DFT results

r²SCAN run on Co2 Ni1 Rb2 S4(110) surface (space group #69), t_film = 7.3 Å finished: ionisation energy = 3.52 eV
GGA-PBEsol run on Ba2 Cu1 O6 U1(100) surface (space group #87), t_film = 8.5 Å finished: ionisation energy = 4.44 eV
HSE run on Ag2 O6 Te1 Zn2(010) surface (space group #12), t_film = 13.8 Å finished: ionisation energy = 5.79 eV
HSEsol run on Cr1 I1 Se1 (space group #59), two-dimensional structure, 3-layer slab finished: ionisation energy = 6.07 eV
GGA-PBEsol run on Pb1 S1 Se2 Sn2(110) surface (space group #139), t_film = 8.9 Å finished: ionisation energy = 4.08 eV
HISS run on Ca2 Mg1 Se3(100) surface (space group #71), t_film = 8.1 Å finished: ionisation energy = 5.46 eV
r2SCAN+rVV10 run on ordered Ga₀.₂Al₀.₈P₀.₄As₀.₆(100) surface (space group #119), t_film = 7.9 Å finished: ionisation energy = 5.70 eV
r²SCAN run on Pd2 Se6 Te1(0001) surface (space group #162), t_film = 4.8 Å finished: ionisation energy = 5.42 eV
LDA run on Cl1 H2 Y1(11-20) surface (space group #191), t_film = 7.6 Å finished: ionisation energy = 5.28 eV
rVV10 run on PbZnTe2 (space group R3m), sheet, 1 layer (remark: doubtful) finished: ionisation energy = 5.67 eV
HSE run on BaAgVTe3 (space group P21/m), (100) surface, 7.8 Å film finished: ionisation energy = 4.93 eV
HSE run on F4 K1 Mn1(010) surface (space group #14), t_film = 3.8 Å finished: ionisation energy = 8.65 eV